First-principles data

Calculations on GaAl4N5 (I4/m) (at 4 GPa) with HSE06 yield a computed minimum direct energy gap of 5.389 eV.

Calculations on tetragonal GaMn3 with PBEsol+DMFT yield a largest screened d-shell local moment in the paramagnetic phase of 2.936 μB and a maximum instantaneous local moment of a d shell of 3.269 μB.